Calculated properties

At the PBE+D3(BJ) level, WMoSe4 (space group P-3m1) (+4.5% biaxial strain in the (0001) plane) shows a V/N of 21.3 Å³/atom.
At the r2SCAN meta-GGA level, As3Ba4 (space group I-43d) shows a V/N of 35.5 Å³/atom.
At the PBE+D3 level, Si7C4Ge3 (space group Cm) (-1.5% uniaxial strain along [001]) shows a V/N of 14.1 Å³/atom.
According to DFT (PBEsol), Co5Pd2Pt3 (space group P2/m) (ferromagnetic) has a V/N of 12.8 Å³/atom.